Simulation summary

formula, symmetry, method, R at λ = 450 nm [%], R at λ = 550 nm [%], R at λ = 633 nm [%], R at λ = 650 nm [%]
Zr6RhZn5, Immm, r2SCAN, 50, 55, 55, 55
Zn₂GaAl₄, "R3̄m, rhombohedral", r2SCAN, 89, 89, 86, 85
Ta3WTe2S6, Imm2, r2SCAN+rVV10, 33, 32, 28, 28
EuVF₆, "R3̄, rhombohedral", r2SCAN+U, 5, 4, 4, 4
Sr₂Cu₃ZnAl₄, "P4̄m2, tetragonal", r2SCAN, 60, 63, 69, 70
CaLa2Sb2, P4/mbm, r2SCAN+rVV10, 41, 36, 37, 36
RuIrB₂, "P6̄m2, hexagonal", r2SCAN, 39, 44, 45, 45
SrAuIn₄, "Pmma, orthorhombic", r2SCAN, 73, 71, 69, 69
Ca₃Pd₄Sn₄, "Immm, orthorhombic", r2SCAN, 44, 50, 58, 61
CaIr₄Bi₁₂, "Im3̄, cubic", r2SCAN+rVV10, 57, 58, 60, 60
La₅NSe₄, "I4/mmm, tetragonal", r2SCAN+rVV10, 15, 10, 26, 34
LaAg₂GeSi, "I4mm, tetragonal", r2SCAN, 49, 47, 43, 43
BaAu10Sn, Pmmm, r2SCAN, 50, 56, 63, 64
ScPtCu, Cmcm, r2SCAN, 43, 45, 44, 44
SrLa₂Se₃, "Immm, orthorhombic", r2SCAN+rVV10, 7, 20, 22, 21
TiNi₉Sb₂, "P4/mmm, tetragonal", r2SCAN, 56, 56, 62, 63
MgIn₆Sn, "P4/mmm, tetragonal", r2SCAN, 90, 90, 90, 89
Mg₃PtAl₃Si₂, "P6̄2m, hexagonal", r2SCAN, 53, 58, 60, 59
Sr₂Pt₄AuAs₃, "P4̄m2, tetragonal", r2SCAN, 45, 54, 47, 45
Co3AuAl4, P4/mmm, r2SCAN, 45, 41, 36, 36
SrRhPd₂Ga₄, "R3̄m, rhombohedral", r2SCAN, 38, 55, 57, 57
Sc₂IrPd₃Ge₄, "P4̄m2, tetragonal", r2SCAN, 50, 56, 57, 57
La₂Rh₄Bi₃, "Cmce, orthorhombic", r2SCAN, 48, 47, 50, 51
Zn₂In₂Ga, "P4/mbm, tetragonal", r2SCAN, 90, 90, 91, 91
Cu₂Au₃Zn₃, "P6̄2m, hexagonal", r2SCAN, 60, 65, 63, 63
HoNiP, "P6₃/mmc, hexagonal", r2SCAN, 32, 40, 54, 54
Pt₅Al₂Si, "Pbam, orthorhombic", r2SCAN, 48, 51, 52, 54
TaNi₄Al₃, "R3̄m, rhombohedral", r2SCAN, 47, 47, 49, 52
Hf₂ZrRh, "P4/mmm, tetragonal", r2SCAN, 53, 60, 63, 63
Zr₄PdAg, "P4/mmm, tetragonal", r2SCAN, 61, 59, 62, 62
Sc₅PS₄, "Immm, orthorhombic", r2SCAN, 14, 21, 54, 60
HoCo₂B₂, "I4/mmm, tetragonal", r2SCAN, 41, 47, 51, 51